crystal	case	functional	remark	result
vapor-phase conversion of Ir(CH₂CHCH₂)(CO)₃ and AlH₃ into IrH(CO)₃ and AlH₂(CH₂CHCH₂) by exchange of ligands	-	r2SCAN-D4//ωB97X-D3(BJ)	not checked against measurements	activation enthalpy at 298 K (from separated reactants, singlet path) -1.9 kJ/mol
gas-phase reaction Al(EtCp) → AlH + cyclo[C(CHCH3)CHCHCHCH]	-	ωB97M-V//PBE0-D3(BJ)	this method missed its lab check on main-group barriers; the saddle lies below the separated products	activation enthalpy at 298 K (one step) 231.7 kJ/mol
vapor-phase conversion of BCl₃ and Al(C₂H₅)₃ into BCl₂CH₂CH₃ and Al(C₂H₅)₂Cl by exchange of ligands	-	PW6B95-D3(BJ)//ωB97X-D3(BJ)	not checked against measurements	activation enthalpy at 298 K (from separated reactants, singlet path) -9.2 kJ/mol
gas-phase reaction Co(acac)(C2H4)2 + H2 → CoH(C2H4)2 + Hacac	acac: acetylacetonato	CCSD(T)//PBE0-D3(BJ)	not checked against measurements; the saddle lies below the separated products; a ground state's spin is unsure; oxidative addition wasn't searched	activation enthalpy at 298 K (one step, from separated reactants) 123.6 kJ/mol
gas-phase reaction Zr(tBu)(OMe)3 → ZrH(OMe)3 + Me2C=CH2	-	CCSD(T)//PBE0-D3(BJ)	not checked against measurements	activation enthalpy at 298 K (one step) 140.7 kJ/mol
the gas-phase reaction SiH3Me → SiH2 + CH4	-	ωB97M-V//PBE0-D3(BJ)	this method missed its lab check	activation enthalpy at 298 K (one step) 301.2 kJ/mol; Gibbs energy of activation at 298 K and 1 bar (one step) 296 kJ/mol; Gibbs energy of activation at 500 K and 1 bar (one step) 294 kJ/mol; Gibbs energy of activation at 700 K and 1 bar (one step) 291 kJ/mol
the gas-phase reaction MoCp2 + SiH3OH → MoH(OSiH3)Cp2	second reactant: a molecular model of a lone silanol, in its smallest model; surface modeled: silica	ωB97M-V//ωB97X-D3(BJ)	not checked against measurements	activation enthalpy at 298 K (from separated reactants, triplet path) 106.7 kJ/mol
gas-phase reaction Ir(EtCp)(CO)2 + H2 → IrH(CO)2 + EtCpH	-	r2SCAN-D4//PBE0-D3(BJ)	not checked against measurements; the saddle lies below the separated products; oxidative addition wasn't searched	activation enthalpy at 298 K (one step, from separated reactants) 137.8 kJ/mol
the gas-phase reaction Al(CH3CH(CH3)O)(CH3)2 + B(OH)(OSiH3)2 → Al(OB(OSiH3)2)(CH3CH(CH3)O)(CH3) + CH4	second reactant: a molecular model of boron's hydroxyl; surface modeled: silica	PW6B95-D3(BJ)//ωB97X-D3(BJ)	not checked against measurements	activation enthalpy at 298 K (from separated reactants, singlet path) -18.6 kJ/mol
gas-phase reaction PH3 + HF → PH2F + H2	-	r2SCAN-D4//PBE0-D3(BJ)	not checked against measurements; the barrier from the reactants' complex may be much higher	activation enthalpy at 298 K (one step, from separated reactants) 240.3 kJ/mol
gas-phase reaction Hf(NHiPr)(NMe2)3 → Hf(NH2)(NMe2)3 + propene	-	CCSD(T)//PBE0-D3(BJ)	not checked against measurements	activation enthalpy at 298 K (one step) 288.5 kJ/mol
gas-phase reaction SiH3(NiPr2) → SiH4 + iPrN=CMe2	-	ωB97M-V//PBE0-D3(BJ)	not checked against measurements	activation enthalpy at 298 K (one step) 291.4 kJ/mol; Gibbs energy of activation at 298 K and 1 bar (one step) 295 kJ/mol; Gibbs energy of activation at 500 K and 1 bar (one step) 296 kJ/mol; Gibbs energy of activation at 700 K and 1 bar (one step) 297 kJ/mol